DFT results

We ran GGA-PBE on chalcopyrite silver indium telluride and found that its ρ_calc is 5.66 g/cm3 and its atomisation energy per atom is 2.71 eV atom⁻¹. As measured, it has a density of 6.12 g/cm³ (chalcopyrite, X-ray) and a cohesive energy of 2.68 eV per atom (heat of atomization).

When orthorhombic rubidium cadmium oxide Rb2CdO2 (Pbcn, no. 60) is calculated with r²SCAN, the ρ_calc is 4.94 g/cm3, the energy relative to competing phases is -23 meV per atom and the atomisation energy per atom is 2.90 eV atom⁻¹.

We ran r²SCAN on tetragonal barium cobalt oxide Ba2CoO3 (P4/nmm, no. 129) and found that its ρ_calc is 6.18 g/cm3 and its atomisation energy per atom is 5.11 eV atom⁻¹.

When monoclinic Re3O5Cl8 (C2, no. 5) is calculated with r2SCAN+rVV10, the ρ_calc is 4.70 g/cm3, the energy relative to competing phases is 35 meV per atom, the atomisation energy per atom is 4.26 eV atom⁻¹ and the density of states at the Fermi level is 0.17 per eV per atom.

When SrRhH8 (I4mm) is calculated with r²SCAN, the ρ_calc is 3.43 g/cm3, the atomisation energy per atom is 2.72 eV atom⁻¹ and the density of states at the Fermi level is 0.19 per eV per atom.

We ran r²SCAN on Sc2ReIr (Fm-3m) and found that its ρ_calc is 11.62 g/cm3, its energy relative to competing phases is 331 meV per atom, its atomisation energy per atom is 6.09 eV atom⁻¹ and its density of states at the Fermi level is 1.09 per eV per atom.

When orthorhombic magnesium nickel oxide Mg5Ni2O8 (Immm, no. 71) is calculated with r²SCAN, the ρ_calc is 4.24 g/cm3, the energy relative to competing phases is 0 meV per atom and the atomisation energy per atom is 5.07 eV atom⁻¹.

We ran optB86b-vdW on tetragonal potassium thallium fluoride KTlF4 (I41/amd, no. 141) and found that its ρ_calc is 5.83 g/cm3 and its energy relative to competing phases is 58 meV per atom. Measurements on KTlF4 (P31) find a density of 5.65 g/cm³ (measured density).

When monoclinic silver cobalt fluoride AgCo2F6 (C2/m, no. 12) is calculated with r2SCAN+U, the ρ_calc is 4.91 g/cm3 and the energy relative to competing phases is 33 meV per atom.

We ran r2SCAN+rVV10 on half-Heusler lithium zinc phosphide and found that its ρ_calc is 3.73 g/cm3, its energy relative to competing phases is -132 meV per atom and its atomisation energy per atom is 2.93 eV atom⁻¹.

When trigonal cesium barium europium iodide Cs2BaEuI6 (P31c, no. 159) is calculated with GGA-PBE, the ρ_calc is 3.69 g/cm3, the energy relative to competing phases is 14 meV per atom and the atomisation energy per atom is 2.98 eV atom⁻¹.

When orthorhombic cesium sulfide CsS (Immm, no. 71) is calculated with GGA-PBE, the ρ_calc is 3.11 g/cm3, the energy relative to competing phases is -61 meV per atom and the atomisation energy per atom is 2.85 eV atom⁻¹. Experimentally, CsS (Immm) has a density of 3.83 g/cm³.